Bi2GeSb2SnTe8 (C2/m) by DFT-LDA (remark: doubtful: it includes the strain energy of another functional's geometry) → energy of mixing from GeBiSbTe4 and SnBiSbTe4 in the C2/m structure 4.106 meV/atom